First-principles data

1. bare bixbyite Y2O3(111), reaction Y* + SiBr4(g) → [1 Si in Y's place, with 1 Br adsorbed]* + YBr3(g) at a top Y atom (originally bonded to 5 O), 1.94 nm² cell: ωB97M-V//r2SCAN+rVV10 (remark: not checked against measurements) reaction energy of the conversion -2.51 eV
2. bare rutile-phase TiO2(110) slab, reaction Ti* + 2 GaCl3(g) → [2 Ga in Ti's place, with 2 Cl adsorbed]* + TiCl4(g) at a top Ti atom (originally bonded to 5 O), 1.15 nm² cell: ωB97M-V//r2SCAN+rVV10 (remark: not checked against measurements; sensitive to the slab's thickness; the new atom lies far from the old one's site) reaction energy of the conversion -1.06 eV
3. bare (100) facet of NiO, reaction Ni* + GaCl3(g) → [1 Ga in Ni's place, with 1 Cl adsorbed]* + NiCl2(g) at a top Ni atom (originally bonded to 5 O), 1.38 nm² cell: RPBE//r2SCAN+rVV10 (remark: not checked against measurements) reaction energy of the conversion -0.03 eV
4. amorphous SiO2 with a free OH coverage of 1.4 per nm², reaction Si* + 2 GaCl3(g) → [2 Ga in Si's place, with 2 Cl adsorbed]* + SiCl4(g) at a top Si atom (originally bonded to 4 O), 1.45 nm² cell: ωB97M-V//r2SCAN+rVV10 (remark: not checked against measurements; a state may be metastable; another Si also takes a fifth neighbour, which the equation doesn't show; one patch of a glass that a learned potential made; the site is in a strained three-membered ring; the surface is metastable, as it has a lower form) reaction energy of the conversion -0.24 eV
5. bare Cu2O(111), reaction Cu* + MoF6(g) → [1 Mo in Cu's place, with 5 F adsorbed]* + CuF(g) at a top Cu atom (originally bonded to 1 O), 1.24 nm² cell: HSE06-D3(BJ)//r2SCAN+rVV10 (remark: not checked against measurements; another spin state is close in energy; its electronic state is in doubt; the new atom lies far from the old one's site) reaction energy of the conversion 1.65 eV
6. bare MnO(100), reaction Mn* + SiCl4(g) → [1 Si in Mn's place, with 2 Cl adsorbed]* + MnCl2(g) at a top Mn atom (originally bonded to 5 O), 1.35 nm² cell: r2SCAN+rVV10 (remark: not checked against measurements) reaction energy of the conversion -1.89 eV
7. bare (100) facet of CoO, reaction Co* + TaCl5(g) → [1 Ta in Co's place, with 3 Cl adsorbed]* + CoCl2(g) at a top Co atom (originally bonded to 5 O), 1.42 nm² cell: HSE06-D3(BJ)//r2SCAN+rVV10 (remark: not checked against measurements; a structure isn't fully relaxed) reaction energy of the conversion -2.79 eV
8. pristine α-Al2O3(0001), reaction Al* + GaCl3(g) → [1 Ga in Al's place]* + AlCl3(g) at a top Al atom (originally bonded to 3 O), 1.37 nm² cell: ωB97M-V//r2SCAN+rVV10 (remark: not checked against measurements) reaction energy of the conversion 1.18 eV